Cu2Hg0.5Fe0.5GeS4 (space group I-42m), random alloy; r2SCAN; energy of formation -0.42 eV per atom
NixRh1−xAl (x = 0.5) (space group Pm-3m), random-alloy phase; r2SCAN; energy of formation -0.89 eV per atom
PuSbI6 (space group C2); r²SCAN+rVV10; energy of formation -0.88 eV per atom
SnTl2SeS (space group P21/m); r²SCAN+rVV10; energy of formation -0.45 eV per atom
HfAgKTe2Se (space group P21/m); r²SCAN+rVV10; energy of formation -1.04 eV per atom
GdGaxSc1−xO3 (x = 0.5) (space group Pnma), random-alloy phase; r2SCAN; energy of formation -3.36 eV per atom
Ca3Cu (space group Cmcm); r²SCAN+rVV10; energy of formation -0.01 eV per atom
ZnLiI3 (space group P-1); r²SCAN+rVV10; energy of formation -0.91 eV per atom
NiSr (space group R-3m); r²SCAN+rVV10; energy of formation -0.01 eV per atom
GaxCu1−xN (x = 0.75) (space group P63mc), random-alloy phase; r2SCAN; energy of formation -0.16 eV per atom
CuFeS2 (space group I-42d); r2SCAN; energy of formation -0.54 eV per atom [experiment: formation enthalpy = -186 kJ/mol (chalcopyrite, 298 K)]
LuNbxTa1−xO4 (x = 0.75) (space group C2/c), random-alloy phase; r2SCAN; energy of formation -3.45 eV per atom
PtBa6As2 (space group C2/m); r²SCAN+rVV10; energy of formation -0.91 eV per atom
Hf4TiN4 (space group I4/m); r2SCAN; energy of formation -1.71 eV per atom
Ba6SbTe2Br3 (space group C2/m); r²SCAN+rVV10; energy of formation -1.95 eV per atom
ZrO2 (space group Pca21); r2SCAN; energy of formation -3.73 eV per atom [experiment: ZrO2 (phase not stated): formation enthalpy = -1098.2 kJ/mol]
Sn3PbTe4 (space group Cmmm); r²SCAN+rVV10; energy of formation -0.33 eV per atom
Sn2Ni21P6 (space group Fm-3m); r2SCAN; energy of formation -0.40 eV per atom
Al4CuIr2 (space group R-3m); r2SCAN; energy of formation -0.77 eV per atom
BiTl3O3 (space group P21/m); r²SCAN+rVV10; energy of formation -0.91 eV per atom
Fe5O7 (space group C2/m); r2SCAN; energy of formation -1.53 eV per atom
IrxRh1−xO2 (x = 0.75) (space group P42/mnm), random-alloy phase; r2SCAN; energy of formation -0.96 eV per atom
(CoxNi1−x)2B (x = 0.75) (space group I4/mcm), random-alloy phase; r2SCAN; energy of formation -0.19 eV per atom
LaSAt (space group R-3m); r²SCAN+rVV10; energy of formation -2.10 eV per atom
Ag1.267Cu0.733ZnSnS4 (space group I-42m), random alloy; r2SCAN; energy of formation -0.50 eV per atom
Ir3YB2 (space group P6/mmm); r2SCAN; energy of formation -0.76 eV per atom
Sb2S0.75Se2.25 (space group Pnma), random-alloy phase; r²SCAN+rVV10; energy of formation -0.29 eV per atom
YTbRb2O4 (space group P-3m1); r2SCAN; energy of formation -2.95 eV per atom
paramontroseite VO2 (space group Pnma); r2SCAN; energy of formation -2.57 eV per atom [experiment: VO2 (P21/c): formation enthalpy = -172 kcal/mol (298 K)]
Ir3LaB2 (space group P6/mmm); r2SCAN; energy of formation -0.71 eV per atom
C10H14CuIS2 (space group C2/m); r²SCAN+rVV10; energy of formation -0.09 eV per atom
Ta2ZnN4 (space group Fd-3m); r2SCAN; energy of formation -0.99 eV per atom